First-principles data

1. bare, unpassivated (100) TiN, C atom (bonded to 2 H and 2 C; 2.9 Å above the adsorbate-free surface's top heavy atom) of intact adsorbed butanal, adsorbed at a surface density of 0.86 × 10¹⁴ per cm²: r2SCAN ΔSCF on r2SCAN+rVV10 geometries (remark: not checked against measurements) initial-state part of the C 1s shift (relative to C bonded to 2 H and 2 C in gaseous butanal, 1.52 and 1.52 Å from its heavy neighbours, after adding the adsorbate-free surface's work function) -0.40 eV
2. (2×2)-O/Ru(0001) (0.25 ML, hcp hollow), C atom (bonded to 3 C and Ru; one of 2 alike) of intact adsorbed Ru(EtCp)2, adsorbed at a surface density of 0.99 × 10¹⁴ per cm²: r2SCAN ΔSCF on r2SCAN+rVV10 geometries (remark: not checked against measurements) initial-state part of the C 1s shift (relative to C bonded to 3 C and Ru in gaseous Ru(EtCp)2, after adding the adsorbate-free surface's work function) 1.40 eV